Computed values

LDA run on ordered Zr0.125Ti0.875Si [#47] (remark: doubtful: it includes the strain energy of another functional's geometry) finished: energy of formation = -0.62 eV/atom
LDA run on K2PbPBr [#65] finished: energy of formation = -0.76 eV/atom
PET-OMAD-S (machine-learned potential) run on MoNbSe4 [P-6m2] (remark: doubtful: it includes the strain energy of another functional's geometry) finished: energy of formation = -0.79 eV/atom
PBEsol run on SnSi5Ge6 [P3m1] finished: energy of formation = 0.06 eV/atom
PBEsol run on YAlN2 [C2/m] (remark: doubtful: it includes the strain energy of another functional's geometry) finished: energy of formation = -1.47 eV/atom
revPBE run on WMnO4 [#65] (remark: doubtful: it includes the strain energy of another functional's geometry) finished: energy of formation = -1.72 eV/atom; vs observed: WMnO4 (huebnerite, P2/c): formation enthalpy -312 kcal/mol (298 K)
PBE run on PtCoSi2 [Pmn21] finished: energy of formation = -0.61 eV/atom
AM05 run on HfVS2Se2, 2D slab (remark: doubtful: it includes the strain energy of another functional's geometry) finished: energy of formation = -1.08 eV/atom